Simulation summary

Sc3N2 (space group P-3m1) by r2SCAN+D4 => formation enthalpy -1.81 eV/atom